{"formula": "alpha-cristobalite SiO2 (101) surface carrying 4.9 × 10¹⁴ single silanols/cm²", "case": "band of the bend of OH bonded to Si (mixed with the Si-O stretch of OH bonded to Si; one mode per cell) at the reacting site after the step O-MoCl4* + N2H4 → O-MoCl3(NHNH2)* + HCl (earlier: MoCl5 binds at O-H and loses Cl as HCl), cell area 1.6 nm²", "xc": "r2SCAN+rVV10", "remark": "such values missed their lab check in r2SCAN+rVV10; the product may have lower forms", "harmonic wavenumber [cm-1]": 883}